Co2Si-type Ni2Ge by r²SCAN => plasma frequency 4.2 eV, v_F,rms 0.37 ×10⁶ m/s, total density of states at E_F (spin up + spin down) 0.57 per eV per atom, λ 0.33, transport electron-phonon coupling constant 0.35, λ_tr-weighted median phonon energy 15 meV